Calculated properties

| Formula | Case | Theory | Wiberg bond order from Ca to the ligand's sulfuryl O | Lowest Wiberg bond order from Ca to water | Highest Wiberg bond order from Ca to water |
|---|---|---|---|---|---|
| [Ca(SO4)(H2O)5] species in an aqueous medium | distorted pentagonal bipyramidal, singlet, ligand bound by 2 sulfuryl O; ligand, in any protonation state: sulfate | ωB97M-V/SMD//B3LYP-D4 with no outer waters | 0.06 | 0.06 | 0.07 |